mono-Cl-terminated Si(100)-(2×1) (one Cl bonded to each dimer atom), etch step Cl2(g) → Cl (held as an anion, near the surface but with no covalent bond to it) + Cl (on the site's own Si and its neighbour Si), with the surface's Si-Si (the named bond) parted (the first reaction of Cl2 near the Si-Si dimer bond of (*Ge)2(*SiCl)SiCl; Ge in place of two of the site's Si neighbours), 1.18 nm² cell | r²SCAN+rVV10 | Cl-Cl distance at the transition state (a bond that the reaction breaks) 2.11 Å | lower bound on the transition state's imaginary frequency 85 cm-1
InGaZnO4 (amorphous), Ga atom (bonded to 4 O; to 5 O without the defect; 2.43 Å from the defect) at an O vacancy (charge 0; the missing O was bonded to 3 In and 1 Ga; nearest metals In at 1.8 Å, In at 2.0 Å, In at 2.2 Å, Ga at 2.4 Å and Ga at 3.3 Å) | r2SCAN (remark: such values missed their lab check; a learned potential made the glass) | quadrupole coupling C_Q of ⁷¹Ga 25.9 MHz | field-gradient asymmetry η 0.27
first transition state in the aqueous cleavage of the Si-C bond of Si(OH)3-CH2SiH3 (a cluster model of SiC or SiCO) by HF with H3O⁺, 3 further explicit waters, etchant at 1 mol/L, its parts already together, dissociative path; at this point: H transfer | ωB97M-V/SMD//B3LYP-D4 | Si-C Wiberg bond order (bond to the leaving group) 0.54 | intrinsic atomic orbital charge on the central Si 1.91 e | intrinsic atomic orbital charge on the leaving C -1.13 e
h-BN-like ZnO with 16.7% Sr substitution on the cation sublattice, layers constrained to be planar, stress-free, one quasi-random Zn40Sr8O48 cell | LDA (remark: not checked against measurements) | lattice constant a 3.482 Å | lattice constant c 4.596 Å